Simulation summary

| crystal | case | method | remark | result |
|---|---|---|---|---|
| reaction 7 CoSi(s) + Co(iPr-dad)2(g) → 4 Co2Si(s) + Si3N4(s) + 8 C(s) + 8 CH4(g) | iPr-dad: 1,4-diisopropyl-1,4-diazabutadiene | rev-vdW-DF2 | this method missed its lab check, putting depositions too far uphill | ΔE<sub>el</sub> for the reaction -10.19 eV; reaction free energy ΔG(T = 200 °C, p<sub>i</sub> = 1 bar for each gas) -14.91 eV; reaction free energy ΔG(T = 300 °C, p<sub>i</sub> = 1 bar for each gas) -15.75 eV; reaction free energy ΔG(T = 400 °C, p<sub>i</sub> = 1 bar for each gas) -16.57 eV |
| gaseous WCl5(OMe2) | - | PBE0-D3(BJ) | - | dipole moment μ 5.70 D; E<sub>HOMO</sub> -6.56 eV; calculated frontier orbital energy gap 2.38 eV; zero-point correction 234.1 kJ/mol; molar entropy under standard conditions of pressure, 298 K 518 J/(mol K); ω of the strongest IR band (harmonic) 360 cm-1 |
| Cl-covered Si(110) | reaction SiCl2(g) + Cl* → SiCl3* (insertion in a surface bond) at a surface Si atom, 1.25 nm² cell | r2SCAN+rVV10 | includes the strain of a crowded layer | difference in zero-point energy between the transition state and the adsorbed state 0.01 eV; ZPE correction to the apparent activation barrier, measured from the separated reactants 0.02 eV; zero-point correction to E<sub>ads</sub> before reaction 0.01 eV; ΔZPE of reaction (separated reactants → product) 0.05 eV |
| Cl-doped amorphous In-Ga-O (one Cl_O, In:Ga = 3:1) | at an O site with original bond lengths of 1.81 and 1.99 Å (Ga–O) and 2.10 Å (In–O), E<sub>F</sub> at the CBM, relative to ½Cl<sub>2</sub> and ½O<sub>2</sub> | HSE06 | a learned potential made the glass; not checked against measurements; one site in one model; the ion has left its site, so it's more like an interstitial near a neutral vacancy | formation energy in charge state -1 3.17 eV |
| amorphous Al<sub>2</sub>O<sub>3</sub> film surface with an areal OH density of 7.2/nm² | reaction HfCp2Cl2 → Hf(C5H5)2Cl* + Cl* (HfCp2Cl2 = dichlorobis(cyclopentadienyl)hafnium), lateral cell area 1.11 nm², under 10 Pa of gas | transition-state theory on HSE06-D3(BJ)//r2SCAN+rVV10 | r2SCAN+rVV10 missed its lab check on sticking probabilities; one patch of a glass that a learned potential made; the product can fall back, so it assumes a further step that takes 1 s; the product isn't quite the equation's; the slab has a lower form | log10(r<sub>net</sub> / s⁻¹) per site at 150 °C, competing reactions neglected 1.5; log10(r<sub>net</sub> / s⁻¹) per site at 250 °C, competing reactions neglected 0.4; log10(r<sub>net</sub> / s⁻¹) per site at 350 °C, competing reactions neglected -2.0; log10(r<sub>net</sub> / s⁻¹) per site at 450 °C, competing reactions neglected -3.7 |
| (10-14)-oriented CoCl<sub>2</sub> surface | reaction Co* + 2 Cl* + 2 PEt3(g) → Co vacancy + CoCl2(PEt3)2(g) at a top Co atom (originally bonded to 5 Cl), 1.49 nm² supercell | r2SCAN+rVV10 | not checked against measurements; another spin state is close in energy | overall ΔE per removed atom -0.39 eV |
| neutral In atom interacting with a neutral Os atom in vacuum | lowest state found, referenced to the free atoms | scalar-relativistic ωB97M-V | not checked against measurements; lacks spin-orbit coupling, which matters here | pair potential V(r) at r = 1.1 Å 182.9 eV; pair potential V(r) at r = 1.2 Å 118.9 eV; pair potential V(r) at r = 1.3 Å 77.68 eV; pair potential V(r) at r = 1.4 Å 50.94 eV; pair potential V(r) at r = 1.5 Å 33.52 eV; pair potential V(r) at r = 1.6 Å 21.90 eV |
| clean TiN(100) | butylsilane adsorbed, surface cell area 1.16 nm² | r2SCAN+rVV10 | - | closest approach of the molecule's Si to any surface N atom 1.76 Å; closest approach of the molecule's H to any surface Ti atom 1.92 Å; percentage elongation of the most stretched Si-H bond of the adsorbate 12 %; adsorbate net charge from Bader analysis 0.10 e |